Calculated properties

crystal & system & functional & remark & result \\
\hline
clean Cu(111) surface & O atom (bonded to 3 Cu of the surface) of the adsorbed product of the step MoO2Cl2 → MoOCl2* + O*, coverage 1.14 per nm² & RPBE ΔSCF on r2SCAN+rVV10 geometries & not checked against measurements; not fully relaxed in its magnetic state; the product may have lower forms & O 1s binding energy shift relative to O bonded to Mo in gas-phase MoO2Cl2 (work function of the adsorbate-free surface added) -4.80 eV \\
Ir(C2H4)Cp adsorbed on Ir(100) & - & r2SCAN+rVV10//rev-vdW-DF2 & the same calculation in rev-vdW-DF2 missed its lab check; an adsorbate's ring lies on the surface, and has nearly left its metal & ΔE_f (vs. Ir(s), CH4(g), H2(g)) 5.33 eV \\
otherwise hydrogen-covered silicon (110) face & band of the rock of SiH3 bonded to Si (2 modes per cell) at the reacting site after the step Si2H6(g) → Si2H5* + H* (at two bonded surface atoms (bare Si and bare Ge)), 1.3 nm² cell & PBEsol & not checked against measurements; the product may have lower forms; rough, from few k-points & I_IR per cell (in-plane, x + y) 47 km/mol \\
polar orthorhombic (Pca21) ZrO2 with Tb on 6.25% of the cation sites and compensating vacancies on 1.56% of the O sites & stress-free, one quasi-random Zr30Tb2O63 cell, uniform polarization reversal through the tetragonal structure & LDA & the same calculation in r2SCAN+rVV10 missed its lab check; real films switch at far lower fields & intrinsic E_c from the steepest slope of the path (forward) 10.1 MV/cm; intrinsic coercive field from max. dE/dP along the path, backward switching 8.8 MV/cm \\
O vacancy with 2 Al occupying the place of 2 neighboring Hf in the interfacial region of amorphous HfO2 on amorphous In2O3 & 2.0 Å into the amorphous HfO2 from interface 1 & r2SCAN & one site in one model; a lower state of another sort isn't counted; a lower structure may be missing; the defect moves or rebonds away from this site; not checked against measurements & passivation reaction energy (negative if exothermic) exchanging atoms with fcc Al and hcp Hf (Fermi level at mid-gap of amorphous In2O3) 6.72 eV \\
interstitial H near the SiO2/Si(001) interface & 0.6 Å into the amorphous SiO2 from interface 1, bonded to 2 Si at charge +1, bonded to 1 Si at charge -1 & HSE06 & one site in one model; shallow levels aren't counted; its depth differs with its charge & q(E_F = E_VBM), Si 1 e; most stable charge state for a Fermi level at the Si conduction-band edge -1 e \\
two-dimensional WSe2 monolayer & one impact of a neutral 15 eV Ar atom, incident along the normal, aimed at a point 0.1 Å from the highest atom, which is Se, on a line that passes 0.10 Å from Se at the top and 1.81 Å from W 1.7 Å below the top, slab at 0 K, depths below the host's highest atom, negative above it & r2SCAN molecular dynamics & one trajectory, not a mean & instantaneous penetration depth of the projectile at 68.4 fs -2.41 angstrom; instantaneous penetration depth of the projectile at 86.9 fs -3.04 angstrom; instantaneous penetration depth of the projectile at 105.4 fs -3.67 angstrom \\
intermediate in the aqueous cleavage of the Si-O bond of Si(OH)3-OHf(OH)3 (a cluster model of a silicate of Hf) by water (helped by H3PO4) & 3 further explicit waters, etchant at 1 mol/L, associative path; at this point: adduct & B3LYP-D4/C-PCM & - & Si–O_LG distance (LG: leaving group) 1.821 angstrom \\